{"formula": "reaction H2* → 2 H* on Ru(0001) precovered with 0.6 cymene per nm²", "case": "1.59 nm² cell, cymene: p-cymene", "xc": "optB88-vdW//rev-vdW-DF2", "remark": "the same calculation in rev-vdW-DF2 missed its lab check on clean surfaces' barriers; the clean surface's cell may differ in width", "change in transition-state energy from the clean surface, with both energies relative to the gas [eV]": 0.01}
{"formula": "reaction Mo(PhEt)2* → Mo(cyclo[C(CHCH3)CHCHCHCHCH])(PhEt)* + H* on Mo(110) precovered with 4.6 CN per nm²", "case": "1.75 nm² cell, PhEt: ethylbenzene", "xc": "rev-vdW-DF2", "remark": "this method missed its lab check on clean surfaces' barriers; it binds differently on the clean surface; the clean surface's cell may differ in width", "change in transition-state energy from the clean surface, with both energies relative to the gas [eV]": 0.55}